Crystal & Symmetry & Case & Functional & Theoretical Eg [eV] \\
\hline
potassium oxide (K₂O) & P4₂/mnm & - & DD-RSH-CAM & 3.1 \\
Co₂La & P6/mmm & (112̄0) face, 5.8 Å thick layer & HSE06 & 0.0 \\
SbScTe & Pnma & - & HSEsol & 0.3 \\
KAuBr3 & C2/m & (100) surface, 21.5 Å film & HISS & 1.4 \\
Ni₄PdV & F4̄3m & - & r2SCAN & 0.0 \\
TiCoGa2 & Cmcm & (001) surface, 9.2 Å film & LDA & 0.0 \\
AlTi₂W & Fm3̄m & (110) face, 6.7 Å thick layer & HSE06 & 0.0 \\
Rb2P2MnS6 & P21/c & (010) surface, 12.2 Å film & HSE06 & 3.4 \\